Calculated properties

formula  space group  case  method  remark  result
tetragonal YSc2InN4  No. 119  (100) face, 11.5 Å thin film  RPBE  doubtful: it includes the strain energy of another functional's geometry  surface energy 0.78 J/m²
MgCd2Zn2S5  Cm  neutral Cd-on-Zn antisite (site 1 of 2), 30-atom cell  HSE06@PBE  -  calculated widest gap near the Fermi level 2.666 eV; calculated gap between filled and empty levels 2.666 eV
trigonal MgZn3O4  No. 156  neutral Vac(Zn) (site 1 of 3), 32 atoms per supercell, pure elements as reference  BLYP  doubtful: it includes the strain energy of another functional's geometry  defect formation energy 5.41 eV
Si (elemental silicon)  -  (111) face, 9.4 Å slab, dangling bonds saturated with H  DFT-PBE  -  ionization potential 4.84 eV
tetragonal Zn2HfO4  No. 141  P(O), substituted fraction x = 1/16  PW91  doubtful: it includes the strain energy of another functional's geometry  substitution energy 5.41 eV
triclinic BiSbTe3  No. 1  -  DFT (LDA)  -  calculated gap between filled and empty levels 0.064 eV
monoclinic SnGe4  No. 12  (100) face, 18.2 Å slab, dangling bonds saturated with H  DFT-r2SCAN  -  ionization potential 4.46 eV
monoclinic TiSnS4  No. 10  2D slab, 2-layer-thick film  PBE+D3(BJ)  doubtful  work function 6.37 eV
trigonal SiGe  No. 156  -  DFT (LDA)  -  lattice constant a 3.875 Å; lattice constant c 6.403 Å
monoclinic Hg2SSe  No. 8  (010) face, 8.5 Å thin film  DFT-PBEsol  -  electron affinity 4.65 eV
trigonal In2PSb  No. 156  (11-20) face, 8.9 Å thin film  DFT-PBE  -  surface energy 0.29 J/m²
Sr3VMnO8  R3m  neutral Sr vacancy (site 1 of 3), 26-atom cell, from the pure elements  DFT-r2SCAN  doubtful: it includes the strain energy of another functional's geometry  defect formation energy 8.57 eV